First-principles data

We ran r²SCAN+rVV10 on KMgBiI6 in P312 (+1.5% biaxial strain in the (0001) plane, other dimensions held) (remark: doubtful) and found that its harmonic mean of the directional hole effective masses is 2.014 m0.

We ran GGA-PBEsol on Al2YScO6 in P-3m1 and found that its harmonic mean of the directional hole effective masses is 1.143 m0, its shear modulus (VRH average) is 94.38 GPa, its E_Hill is 243.8 GPa, its elastic stiffness c11 is 292.2 GPa and its elastic stiffness c12 is 134.6 GPa.

We ran GLLB-SC on Mo4ZrHfO16 in C2 (P = 5 GPa) and found that its harmonic mean of the directional hole effective masses is 2.129 m0.

We ran GLLB-SC on PbSrH2O2ClBr in P3m1 (+0.8% uniaxial deformation along [11-20]) and found that its harmonic mean of the directional hole effective masses is 2.272 m0.

When AlGaZnS4 in I-4 (-1.2% (001) biaxial strain) is calculated with r²SCAN+rVV10 (remark: doubtful), the harmonic mean of the directional hole effective masses is 0.545 m0.

We ran r2SCAN meta-GGA on Zn2Cd3Te4Se in Cm (P = 1.5 GPa) and found that its harmonic mean of the directional hole effective masses is 0.233 m0.

When BaCaNH in P63mc (+1.2% uniaxial strain along [0001]) is calculated with TASK (remark: doubtful), the harmonic mean of the directional hole effective masses is 2.018 m0.

When SnBa4Ge3O12 in P1 is calculated with r2SCAN meta-GGA, the harmonic mean of the directional hole effective masses is 3.019 m0.

We ran rMS-RPBEl on Nb4AgCu3O12 in P1 (P = 5 GPa) and found that its harmonic mean of the directional hole effective masses is 2.387 m0.

When C8H8OSe2 in P-1 (P = 0.5 GPa) is calculated with BEEF-vdW, the harmonic mean of the directional hole effective masses is 2.344 m0.

When Al2GaIn3As6 in Cm is calculated with TASK, the harmonic mean of the directional hole effective masses is 0.205 m0 and the median of the energy distribution of optical transitions is 5.006 eV.

We ran GGA-PBEsol on InScLa2O6 in P2_1/c (P = 6 GPa) (remark: doubtful) and found that its harmonic mean of the directional hole effective masses is 1.331 m0.

We ran r2SCAN meta-GGA on Pb5CdSeTe5 in P3m1 (-2.4% biaxial strain in the (0001) plane) and found that its harmonic mean of the directional hole effective masses is 0.183 m0, its strain energy is 8.190 meV per atom and its average in-plane stress (tensile positive) is -1.653 GPa.

We ran WC on SiO2 in Cc (remark: doubtful) and found that its harmonic mean of the directional hole effective masses is 2.829 m0.

When SnZrO3 in P4mm (+0.5% uniaxial strain along [110]) is calculated with GGA-PBEsol, the harmonic mean of the directional hole effective masses is 0.501 m0.

When Xe (xenon) in P6_3/mmc (P = 4 GPa) is calculated with rev-vdW-DF2, the harmonic mean of the directional hole effective masses is 0.875 m0.

When ScSiGeTaO8 in I-4m2 (+0.8% biaxial strain in the (001) plane) is calculated with r2SCAN meta-GGA, the harmonic mean of the directional hole effective masses is 2.886 m0, the strain energy is 1.394 meV per atom and the average in-plane stress (tensile positive) is 2.975 GPa.

We ran DFT-LDA on Pb4CdS5 in I4/mmm (at the lattice parameters of CdPb4Se5) and found that its harmonic mean of the directional hole effective masses is 0.239 m0.

When Zn2OS in Pmmn is calculated with GGA-PBEsol, the harmonic mean of the directional hole effective masses is 0.561 m0.

We ran GGA-PBEsol on half-Heusler PbNiTi in F-43m and found that its harmonic mean of the directional hole effective masses is 0.823 m0, its shear modulus (VRH average) is 59.96 GPa, its E_Hill is 155.3 GPa, its elastic stiffness c11 is 216.4 GPa and its elastic stiffness c12 is 81.16 GPa.

We ran DFT-LDA on HgLi2GeS2Se2 in Fmm2 (+2% (001) biaxial strain) (remark: doubtful) and found that its harmonic mean of the directional hole effective masses is 0.508 m0.

We ran r2SCAN meta-GGA on SnTi2Pb3O9 in Cm (-4.5% strain along [001], no Poisson relaxation) and found that its harmonic mean of the directional hole effective masses is 0.579 m0, its strain energy is 24.18 meV per atom and its uniaxial tensile stress (negative in compression) is -13.40 GPa.

When AlRb3F6 in I4/mmm is calculated with r2SCAN meta-GGA (remark: doubtful), the harmonic mean of the directional hole effective masses is 6.512 m0.

When trigonal selenium (+1.5% uniaxial deformation along [11-20]) is calculated with r²SCAN+D3(BJ) (remark: doubtful), the harmonic mean of the directional hole effective masses is 0.392 m0. As measured, unstrained Se (trigonal, P3121) has a hole mass of 1.4 m_e (density-of-states).